Simulation summary

formula & symmetry & system & method & remark & result \\
\hline
clean (0001) facet of α-phase Al$_2$O$_3$ & - & ordered monolayer of the carboxylic acid C19H38O2 (R-COOH → RCOO* + H*, R = octadecyl, H* on a surface anion) & BEEF-vdW on rev-vdW-DF2 geometries & not checked against measurements; a small difference, which magnifies errors & reaction energy per added molecule (on going from 2.56 to 3.41 per nm², negative if favourable) -3.5 eV \\
HfO2 & Pca21 & C on O's site next to Si on Hf's site, charge -1, spin 1/2, on the O site with 4 Hf at a mean 2.18 Å, about C1 symmetry, nucleus: Hf with 6 O at 2.04 to 2.35 Å and 1 C at 2.33 Å, 2.33 Å from the atom with the most spin & HSE06 hybrid DFT & this charge is never the stable one; the electron may be partly the host's own; the isotropic part lacks core polarization & isotropic ¹⁷⁷Hf hyperfine coupling a 76.1 MHz; axial ¹⁷⁷Hf hyperfine coupling b (A∥ = a + 2b) 10.2 MHz \\
BN & F-43m & Mg on B's site next to interstitial H, charge 0, atom: N with 1 H at 0.99 Å, 3 B at 1.59 to 1.60 Å and 1 Mg at 1.84 Å, 1.0 Å from the defect & PBEsol ΔSCF on r2SCAN geometries & such values missed their lab check & core-level N 1s binding-energy shift (relative to the perfect crystal) 0.58 eV \\
extra hydrogen atom in an interstitial position near the Al$_2$O$_3$/SiC(0001) boundary (4H polytype) & - & 2.5 Å into the 4H-SiC from interface 2, the C face, (000-1), of 4H-SiC against Al2O3, bonded to 1 C + 1 Si at charge +1, bonded to 1 C at charge -1 & r2SCAN meta-GGA & one site in one model; shallow levels aren't counted & stable charge with the Fermi level at the VBM of 4H-SiC 1 e; stable charge with the Fermi level at the CBM of 4H-SiC -1 e \\
bixbyite diindium trioxide & - & substitutional carbon on the oxygen site adjacent to substitutional gallium on the indium site, charge +4, C1 symmetry, local vibrational mode: the highest of 3 found about its light atoms, an asymmetric O-C-O stretch & r2SCAN meta-GGA & the defect has a further local mode, which wasn't calculated & share of the mode's kinetic energy (on the defect's C) 0.68; share of the mode's kinetic energy (on an O 1.27 Å from the defect's C, the higher in share of 2 such) 0.22; share of the mode's kinetic energy (on an O 1.27 Å from the defect's C, the lower in share of 2 such) 0.10; angle of the motion from a ⟨110⟩ direction (for the defect's C) 11 degrees \\
gas-phase ion-pair formation e⁻ + Mg(NH2)(NHtBu) → Mg(NH2)⁻ + NHtBu⁺ (rearranged) + e⁻ & - & - & ωB97M-V//ωB97X-D3(BJ) & not checked against measurements & thermochemical threshold energy at 0 K 7.23 eV \\
Ca adatom on free-standing 1L 1H-MoSe$_2$ with a V_Mo + 3V_Se defect complex of adjacent sites, cut from the upper face & - & landing site when arriving from above & r2SCAN+rVV10 & - & Bader charge of Ca 1.41 e; Hirshfeld moment of Ca 0.00 μB; net spin moment 0.0 μB; shortest Ca-Se distance 2.71 Å; shortest Ca-Mo distance 3.13 Å \\
the gas-phase protolysis Ti(CH3)2Cp2 + HI → Ti(CH3)2CpI + CpH & - & - & ωB97M-V//ωB97X-D3(BJ) & this method missed its lab check on activation energies & transition-state enthalpy at 298 K (relative to the separated reactants, singlet path, step 1 of 2) 100.7 kJ/mol \\